Zn6TeS4Se (space group Cm) by r2SCAN meta-GGA → average of the 4 shortest interatomic distances from the Zn site 2.410 angstrom
Cs2Zn2SnTe4 (space group C2/m) by r2SCAN meta-GGA → average of the 4 shortest interatomic distances from the Zn site 2.717 angstrom
Ag₂ZnGeS₃Se (space group Cm) by HSE06 hybrid DFT → average of the 4 shortest interatomic distances from the Zn site 2.410 angstrom
Y2ZnSi2 (space group Immm) by r2SCAN meta-GGA (remark: doubtful: two programs disagree under PBEsol) → average of the 4 shortest interatomic distances from the Zn site 2.609 angstrom
PbZn₂SeTe₂ (space group Cm) by r2SCAN meta-GGA → average of the 4 shortest interatomic distances from the Zn site 2.591 angstrom